DFT results

Within rMS-RPBEl, Au4In4BiSb in P-3m1 (1 + 1 superlattice) (remark: doubtful: it includes the strain energy of another functional's geometry) is found to have a formation enthalpy of -0.1 eV per atom.
Within DFT-PBEsol, Cu3FeSe2S2 in P-42m (2 + 2 superlattice) is found to have a formation enthalpy of -0.2 eV per atom.
Within DFT-PBEsol, ZrTiTaVN2 in Pma2 (2 + 2 superlattice) is found to have a formation enthalpy of -1.3 eV per atom.
Cu2AlGaTe4 in Pc (2 + 2 superlattice) was studied in DFT (LDA) (remark: doubtful: it includes the strain energy of another functional's geometry), where its formation enthalpy equals -0.2 eV per atom.
Within DFT (LDA), scheelite-type barium tungsten oxide in I4_1/a (remark: doubtful: it includes the strain energy of another functional's geometry) is found to have a formation enthalpy of -3.0 eV per atom. Experiment gives it a formation enthalpy of -407.7 kcal/mol, or -2.947 eV/atom (298 K).
the Pt-Cd compound Pt5Cd in Cmmm was studied in DFT-r2SCAN, where its formation enthalpy equals -0.2 eV per atom.
KNaPo in P4/nmm was studied in PET-MAD-S 1.6 (machine-learned potential), where its formation enthalpy equals -1.1 eV per atom.
Within DFT-HSE06, the Mn-Cu-Ni compound Mn2Cu5Ni5 in Pmc2_1 (2 + 2 superlattice) (remark: doubtful: it includes the strain energy of another functional's geometry) is found to have a formation enthalpy of 0.0 eV per atom.
Within AM05, the scandium aluminum nitride ScAlN2 in Pmc2_1 (remark: doubtful: it includes the strain energy of another functional's geometry) is found to have a formation enthalpy of -1.7 eV per atom.
Within DFT-r2SCAN, the scandium silver cadmium phosphide ScAgCdP2 in P3m1 is found to have a formation enthalpy of -0.6 eV per atom.
Within DFT-PBEsol, the lithium silver gold phosphide Li2AgAuP4 in P1 (2 + 2 superlattice) is found to have a formation enthalpy of -0.3 eV per atom.
the strontium yttrium selenide SrY2Se4 in P2/m was studied in DFT-r2SCAN, where its formation enthalpy equals -2.3 eV per atom.
Within DFT-HSE06, PtPdNiAl in Pmmm is found to have a formation enthalpy of -0.8 eV per atom.
Within vdW-DF-cx, the Sr-Mg-Cu-In compound SrMg2CuIn in I4mm (remark: doubtful: it includes the strain energy of another functional's geometry) is found to have a formation enthalpy of -0.2 eV per atom.
Within SevenNet-l3i5 (machine-learned potential), CaIrO3 in Cmcm is found to have a formation enthalpy of -1.7 eV per atom.
the Mg-Ru-Cu-Ag compound Mg4Ru2CuAg in P4/mmm (2 + 2 superlattice) was studied in rMS-RPBEl (remark: doubtful: it includes the strain energy of another functional's geometry), where its formation enthalpy equals 0.0 eV per atom.